formula, symmetry, functional, rigidity modulus [GPa], Young's modulus E [GPa], measured
Li6Mn2O5F3, C2/m, r2SCAN+U, 78, 188, -
lithium hexahydridoplatinate(IV) (Li2PtH6), "Fm-3m, cubic", r²SCAN, 25, 61, -
FeRhGa2, "I4/mmm, tetragonal", r²SCAN, 60, 160, -
MoP2S2, "P-3m1, trigonal", r2SCAN+rVV10, 35, 83, -
Ta2NiH3, "Fd-3m, cubic", r²SCAN, 63, 170, -
AgSbTeSe, "P3m1, trigonal", r2SCAN+rVV10, 13, 37, -
breithauptite (NiSb), P63/mmc, r²SCAN, 59, 153, -
BeW2CN2, "R3m, rhombohedral", r²SCAN, 199, 497, -
CoNi, "P-3m1, trigonal", r²SCAN, 107, 276, "CoNi (fcc, Fm-3m): shear modulus = 69.6 GPa, Young's modulus = 183.4 GPa (tensile test)"
V2SnC MAX phase, P63/mmc, GGA-PBEsol, 79, 201, -
Co2Ni2PdAs, "Cmcm, orthorhombic", GGA-PBEsol, 58, 158, -
Li2TlBi, "Fm-3m, cubic", r2SCAN+rVV10, 23, 57, -